When the reaction CH3* → CH2* + H* (decomposition of an adsorbed fragment; the group's H moves to a surface N atom that is three or more bonds from its site, and its C atom bonds to a surface In atom that is two bonds from its site) at two bonded surface atoms (In-CH3 and N-H) on otherwise clean InN(11-20) (1.40 nm² cell) is calculated with r2SCAN+rVV10, the H-N bond length of the newly formed bond in the product is 1.02 Å and the C-In bond length of the newly formed bond in the product is 2.26 Å.